Q: What does r²SCAN give for MnFe₅Pd₂ [Pmmm]?
A: The D(E) averaged from about 0.4 eV below to about 0.4 eV above EF is 0.667 states/eV per atom, the spin polarization near the Fermi level is -59.29 % and the highest spin moment of any atom is 3.885 Bohr magnetons.

Q: What does HSE give for RhCoAl₂ [Fm-3m]?
A: The D(E) averaged from about 0.4 eV below to about 0.4 eV above EF is 0.226 states/eV per atom.

Task: estimate the GGA-PBEsol result for a neutral V(Bi) center in La₆AlBi [P4/mmm] (32-atom supercell).
Answer: D(E) averaged from about 0.4 eV below to about 0.4 eV above EF 1.276 states/eV per atom

Task: estimate the GGA-PBEsol result for the (11-20) face of HfZrPd₄In₂ [P-6m2] (6.7-Å-thick slab).
Answer: WF 4.49 eV

Q: What does GGA-PBEsol give for ZnHgGe₂P₂As₂ [P1]?
A: The average bond length from Hg to its 4 closest atoms is 2.559 angstrom.

Q: What does HSE give for InGa₃AlP₅ [Cm]?
A: The mean atomic volume is 21.4 Å³ per atom.

Task: estimate the GGA-PBEsol result for the (101) face of Fe₂AgAl₃ [P4/mmm] (10.9-Å-thick slab).
Answer: WF 4.21 eV

Task: estimate the r²SCAN result for the (11-20) surface of Cs2PdTeO6 [P-3m1] (9.6 Å film).
Answer: calculated band gap 1.74 eV

Q: What does HISS give for the (110) face of La₂OSe₂ [Cmc2₁] (4.0-Å-thick slab)?
A: The ionization potential (IP) is 5.15 eV.

Task: estimate the r²SCAN result for a Ru(Cd) center in chalcopyrite CdSiP₂ (1 of 8 replaced).
Answer: unit cell dimension a 5.647 angstrom, c 10.44 angstrom, mean dopant-site bond length (CN = 4) 2.307 angstrom and lattice volume change on a per-atom basis -2.051 %

Task: estimate the HISS result for a (100)-cut slab of BaMnN₃ (≈8-Å-thick layer with the outermost Mn substituted by Re, indices in the ordered crystal's lattice basis).
Answer: WF 4.03 eV

Q: What does EAM (force field) give for Ta4WMo [P4/mmm]?
A: The bulk modulus is 215 GPa.